First-principles data

rVV10 predicts that C2H2N2O (Pnma) (remark: doubtful) has a mean electron mass of 4.51 m_e.
r²SCAN+rVV10 predicts that CoSCl (C2/m, no. 12) has a calculated band gap of 1.09 eV.